Calculated properties

* In2 N1 Sc2 (R-3m): r2SCAN meta-GGA calculated energy band gap 0.00 eV
* Ga2 O9 Tb4(101) (P21/c): r2SCAN meta-GGA (remark: 4f levels left out) E_vac − E_VBM 6.07 eV
* Co3 Ho1 O6 (C2/m), temperature: 300: HSE06 hybrid DFT phonon thermal conductivity along c at room temperature from Boltzmann transport calculations with the HSE06 hybrid functional 16.59 W m⁻¹ K⁻¹
* Mg2 O8 Pt3 (C2/m): r2SCAN, harmonic frequency of the lowest-lying optic mode at the Brillouin-zone centre (r²SCAN, imaginary taken as negative) 149 cm⁻¹, r2SCAN wavenumber of the highest optical mode at Γ excluding the non-analytical term 694 cm⁻¹, ω_min at cell-doubling q-points (r2SCAN, negative if imaginary) 44 cm⁻¹, max. imag. phonon freq. (r2SCAN, listed as negative, 0 if none) 0 cm⁻¹, ω_max (r2SCAN) 722 cm⁻¹, avg. phonon freq. (DFT, r2SCAN) 402 cm⁻¹